KBiO2 (space group C2/c) by PBEsol -> net spin moment 0.00 μ_B/atom
LiCaVO4 (space group Imma) by r²SCAN -> net spin moment 0.00 μ_B/atom
Nb5B8Cl2 (space group P-3m1) by r2SCAN+rVV10 -> net spin moment 0.00 μ_B/atom
Ba2ZnUO6 (space group Fm-3m) by r²SCAN -> net spin moment 0.00 μ_B/atom
BaAuIn3 (space group I4mm) by r²SCAN -> net spin moment 0.00 μ_B/atom
SrMg2In (space group Cmcm) by r²SCAN -> net spin moment 0.00 μ_B/atom
SnGe2O6 (space group P-31m) by r²SCAN -> net spin moment 0.00 μ_B/atom
Rb2AgBi (space group Cmcm) by r2SCAN+rVV10 -> net spin moment 0.00 μ_B/atom
SrPt3Si2 (space group P6/mmm) by r²SCAN -> net spin moment 0.00 μ_B/atom
Mg3CdTa2O9 (space group P3c1) by r²SCAN -> net spin moment 0.00 μ_B/atom
CdInGaSe4 (space group I-4) by r²SCAN -> net spin moment 0.00 μ_B/atom
Na2Mg4Hg5 (space group Ibam) by r²SCAN -> net spin moment 0.00 μ_B/atom
LiSbTeO6 (space group R3) by r²SCAN -> net spin moment 0.00 μ_B/atom
BaPbHf2O6 (space group Fm-3m) by HSE06 -> net spin moment 0.00 μ_B/atom
Tc3SnAs6 (space group Cmce) by r2SCAN+rVV10 -> net spin moment 0.00 μ_B/atom
Tl4Ta2Se11 (space group P-1) by r2SCAN+rVV10 -> net spin moment 0.00 μ_B/atom